First-principles data

crystal	symmetry	case	functional	remark	result
K₃Ag₂F₇	Ccce, orthorhombic	substitutional Zn on the Ag site, site fraction 1/4	vdW-DF2	-	near-Fermi-level density of states (DOS, window half-width ≈ 0.4 eV) 0.241 states/eV per atom
Ta₅Mo₂	R3̄m, rhombohedral	-	DFT (PBEsol)	-	near-Fermi-level density of states (DOS, window half-width ≈ 0.2 eV) 0.967 states/eV per atom
ThFe₂Ge₂	I4/mmm, tetragonal	-	hybrid DFT (HSE06)	-	near-Fermi-level density of states (DOS, window half-width ≈ 0.4 eV) 0.424 states/eV per atom
TiCo₂NiSi₂	P2₁/m, monoclinic	neutral vacancy on the Ni sublattice, 24-atom supercell, referenced to the pure elements	PET-OMat-S (machine-learned potential)	-	defect formation enthalpy ΔH_f 1.67 eV
Ta	Im-3m	Sc substituting for Ta, 1 in 32	HSE12	-	near-Fermi-level density of states (DOS, window half-width ≈ 0.4 eV) 1.001 states/eV per atom
Co₂NiCu	R3m, rhombohedral	(112̄0) surface plane, t_film = 6.2 Å	DFT (PBEsol)	-	specific surface energy 2.62 J m⁻²
ScZrP2	P4/mmm	As substituting for P (next to 2 Sc and 4 Zr), 1 in 16	r2SCAN+SOC	-	substitution energy 0.39 eV
Sc₃SiC	Pm3̄m, cubic	-	DFT (r2SCAN)	-	near-Fermi-level density of states (DOS, window half-width ≈ 0.4 eV) 0.417 states/eV per atom
Cd₄HgSeTe₄	Cm, monoclinic	(0 1 0) surface plane, t_film = 9.1 Å	r2SCAN+SOC	doubtful: it includes the strain energy of another functional's geometry	specific surface energy 0.25 J m⁻²
Ag2PdSn	P-6m2	-	DFT (PBEsol)	-	bulk modulus B 99 GPa
Ti₄RuNi₃	P4/mmm, tetragonal	substitutional Pt on the Ni site (site 2 of 3), site fraction 1/12	DFT (PBEsol)	-	near-Fermi-level density of states (DOS, window half-width ≈ 0.4 eV) 1.181 states/eV per atom
SrPd₂Sb	Pnma, orthorhombic	(1 0 0) surface plane, t_film = 11.6 Å	TM	doubtful: it includes the strain energy of another functional's geometry	specific surface energy 1.17 J m⁻²